DFT results

crystal; system; functional; remark; mean bond length of Ca [Å]; shortest bond of Ca [Å]; effective coordination number of Ca; largest displacement of Ca from its ideal site [Å]; mean bond length of Ti [Å]; shortest bond of Ti [Å]
CaTiO3/CaHfO3 superlattice (perovskite structure, (111) orientation); 3 and 1 cation planes in turn, stress-free, space group P21/c; r2SCAN+rVV10; not checked against measurements; 2.454; 2.312; 7.3; 0.28; 1.961; 1.935
perovskite CaTiO3:C (1 C_Ti per 8 f.u.); stress-free, space group P1; r2SCAN+rVV10; not checked against measurements; 2.454; 2.263; 7.6; 0.48; 1.930; 1.719